Computed values

When an O atom (bonded to 4 In; 3.99 Å from the defect) at an O vacancy (charge +2; the missing O was bonded to 4 In; nearest metals In at 2.1 Å, In at 2.2 Å, In at 2.5 Å, In at 2.7 Å and In at 3.0 Å) in amorphous In-Ga-Zn oxide (In:Ga:Zn = 10:1:1) is calculated with LAK on r²SCAN geometries (remark: such values missed their lab check; a learned potential made the glass; includes a lasting rearrangement of the glass), the quadrupole coupling C_Q of ¹⁷O is 2.77 MHz.